compound & space group & theory & remark & energy of mixing from BeCN2 and BeSiN2 in the I-42d structure [meV/atom] \\
\hline
Be$_{2}$SiCN$_{4}$ & I2$_{1}$2$_{1}$2$_{1}$ & hybrid DFT (HSE06) & doubtful: it includes the strain energy of another functional's geometry & 166.1 \\